Computed values

We ran AM05 on InGa2Al3Sb6 (P3m1) ((11-20) plane strained biaxially by +2%, remaining dimensions unchanged) and found that its total energy per atom referenced to zero strain is 7.804 meV atom⁻¹ and its average in-plane stress (tensile positive) is 2.054 GPa.